DFT results

Task: estimate the vdW-DF-cx result for hexagonal VZn3 (P63/mmc, #194) (remark: doubtful: it includes the strain energy of another functional's geometry).
Answer: relative total energy (Pm-3m phase taken as zero) 84.23 meV/atom

Task: estimate the HSEsol result for hexagonal PtCu3 (P63/mmc, #194) (remark: doubtful: it includes the strain energy of another functional's geometry).
Answer: relative total energy (Pm-3m phase taken as zero) 23.92 meV/atom